DFT results

Ga2O3 with an amorphous structure, one Ne atom, static geometry at the minimum-energy site of one simulation cell, centre 2.28 Å from the closest atom of the guest-free glass, closest contact Ne···O = 2.46 Å / r2SCAN+rVV10 (remark: a learned potential made the glass; bonds of the glass change) / net Bader charge of the neon atom: -0.05 e / largest single-atom displacement of the glass network: 0.27 Å / glass strain energy: 0.12 eV
amorphous Al3O3N, one Ne atom, at one cell's lowest site, centred 2.24 Å from the nearest atom of the undisturbed glass, closest contact Ne to O 2.38 Å, at rest / r2SCAN+rVV10 (remark: a learned potential made the glass) / net Bader charge of the neon atom: -0.07 e / largest single-atom displacement of the glass network: 0.22 Å / glass strain energy: 0.17 eV
amorphous Al2SiO5, one Ne atom, at one cell's lowest site, centred 2.59 Å from the nearest atom of the undisturbed glass, closest contact Ne to O 2.64 Å, at rest / r2SCAN+rVV10 (remark: a learned potential made the glass) / net Bader charge of the neon atom: -0.03 e / largest single-atom displacement of the glass network: 0.05 Å / glass strain energy: 0.01 eV